Formula, Symmetry, Functional, Bulk resistivity at room temperature [μΩ-cm]
NaCl-type DyAs, -, r2SCAN meta-GGA, 29.7
hexagonal ScTiBe10, P6/mmm, r2SCAN meta-GGA, 21.6